* rubidium silver vanadium chloride Rb2AgVCl6 [P-3m1, no. 164]: HSE06 calculated E_g^dir 2.79 eV, calculated density 3.05 g/cm3, decomposition energy ΔE_d (compound minus competing phases) 11 meV/atom